Simulation summary

[PBEsol+D3(BJ)] Sr3ZnAl3Si2 (P-62m, no. 189): cell volume per atom = 21.6 Å3/atom